crystal, system, functional, remark, electron barrier (interface that the polarization points away from) [eV], electron barrier (interface that the polarization points toward) [eV], hole barrier (interface that the polarization points away from) [eV], hole barrier (interface that the polarization points toward) [eV]
shorted FeCAP made of (111)-oriented Pca21 Hf0.5Zr0.5O2 and Ru(0001) electrodes, "6-cation-layer ordered-alloy film, hcp Ru coherently strained to it, single domain, abrupt interfaces, cubic fluorite as the polarization reference, 1/2 F added at the top contact per cation of the outermost layer, polarized upward", TASK on r2SCAN+rVV10 geometries, the same calculation in HSE06 missed its lab check, 2.26, 2.55, 3.11, 2.82
a shorted capacitor of polar (Pca21) Hf0.5Zr0.5O2 (001) between W(110) electrodes, "8 cation planes thick, ordered alloy, bcc W strained to fit the film, abrupt single-domain model, polarization counted from cubic fluorite, with Ta in place of all the outermost cations and 1/2 O added for each outermost cation at its top interface, polarized toward the top interface", TASK on r2SCAN+rVV10 geometries, the same calculation in HSE06 missed its lab check, 1.86, 1.52, 3.48, 3.82
a shorted capacitor of tetragonal (P4mm) BaTiO3 (001) between SrO-ended SrRuO3(001) electrodes, "17 cation planes thick, ending in TiO2, at -1% biaxial strain, cubic perovskite SrRuO3 strained to fit the film, abrupt single-domain model", TASK on r2SCAN+rVV10 geometries, "the same calculation in HSE06 missed its lab check; sensitive to spin; a band edge is near the Fermi level in r2SCAN+rVV10, so carriers may spill into the film", 1.46, 0.36, 1.17, 2.28
a shorted capacitor of polar (Pca21) Hf0.5Zr0.5O2 (001) between Mo(110) electrodes, "8 cation planes thick, ordered alloy, bcc Mo strained to fit the film, abrupt single-domain model, polarization counted from cubic fluorite, with Ti in place of all the outermost cations at its top interface, polarized away from the top interface", RPBE on r2SCAN+rVV10 geometries, the same calculation in HSE06 missed its lab check, 1.15, 1.34, 3.01, 2.82